DFT results

Q: What does r2SCAN molecular dynamics give for the recoil ejection of AlO from the surface of surface obtained by adding 1.2 O atoms per nm² to bare Al(111) (collective kick of the AlO unit (shared ligands in) along the surface normal, outward, 9 Al–Al and 2 O–Al bonds to the surface, Al at −0.76 Å relative to the highest atom, 0.83 nm² cell, 0 K, one 11.1 eV trajectory)?
A: The atomic-sphere magnetic moment of the AlO group at t = 7.67 fs is 0.00 Bohr magnetons, the atomic-sphere magnetic moment of the AlO group at t = 15.41 fs is 0.00 Bohr magnetons, the atomic-sphere magnetic moment of the AlO group at t = 23.23 fs is 0.00 Bohr magnetons, the atomic-sphere magnetic moment of the AlO group at t = 32.59 fs is 0.00 Bohr magnetons, the atomic-sphere magnetic moment of the AlO group at t = 42.27 fs is 0.00 Bohr magnetons and the atomic-sphere magnetic moment of the AlO group at t = 53.71 fs is 0.00 Bohr magnetons.